Computed values

When Ge on Si's site next to interstitial H in diamond cubic Si (space group Fd-3m) (charge -1, C3v symmetry, local vibrational mode: the highest of 2, mainly a stretch of Si-H) is calculated with PBEsol at r2SCAN's lattice (remark: rough, as the stretch pulls hard on its neighbours), the vibrational wavenumber in the harmonic approximation using a cell with 64 sites and a single k point is 1187 cm^-1.